Calculated properties

* Ti3Mg2 (R-3m, No. 166): DFT (PBEsol) magnetic moment 0.39 μB per atom
* FeNbO4 (Pnc2, No. 30), cell parameters taken from ScNbO4: MVS magnetic moment 0.83 μB per atom
* Fe2Ga3 (P-3m1, No. 164): PBEsol+SOC magnetic moment 0.79 μB per atom
* MnAu5 (Cmmm, No. 65): DFT (r2SCAN) magnetic moment 0.76 μB per atom
* Sm2ZnIn (P4/mmm, No. 123): hybrid DFT (HSE06) (remark: doubtful: the cells may be in different spin or electronic states, so their differences needn't come from the stated change) magnetic moment 3.07 μB per atom
* Co2PtNi (I4/mmm, No. 139), -2% isotropic strain within the (100) plane: DFT (r2SCAN) magnetic moment 1.27 μB per atom
* TiCoGe (P-62m, No. 189), ε_[11-20] = -2.4%, uniaxial: DFT (LDA) magnetic moment 0.00 μB per atom
* WIrTiAl (F-43m): vdW-DF-C09 magnetic moment 0.00 μB per atom
* Mn3Cu (Pm-3m), on the lattice of Mn3Pt: optB88-vdW magnetic moment 0.54 μB per atom
* CrFe4Cu (F-43m, No. 216): r2SCAN+rVV10 magnetic moment 2.40 μB per atom
* Ba2OsBiO6 (R-3, No. 148), under 6 GPa: DFT (r2SCAN) (remark: not the ground state) magnetic moment 0.30 μB per atom
* K2MoOF5 (I4mm): WC magnetic moment 0.11 μB per atom
* CrMo2Rh6Pt3 (C2/m, No. 12): DFT (PBEsol) magnetic moment 0.25 μB per atom
* Ba2SrRuO6 (I4/m): DFT (PBEsol) (remark: not the ground state) magnetic moment 0.20 μB per atom
* CoNi7 (Fm-3m): DFT (PBEsol) magnetic moment 0.75 μB per atom
* Rh2Co3Ni (C2/m, No. 12), ε_[001] = +2%, uniaxial: AM05 magnetic moment 1.14 μB per atom